Computed values

formula & case & method & remark & q_IAO(As) in the ground state [e] \\
\hline
Al2O3 film on a cation-terminated (001) In0.5Ga0.5As substrate & As atom (bonded to 2 Ga at 2.48 Å and 2 In at 2.62 to 2.63 Å; 7.9 Å into the In0.5Ga0.5As from the interface) in a stack & HSE06 & one small model of the interface; the alloy is an ordered stand-in & -0.17 \\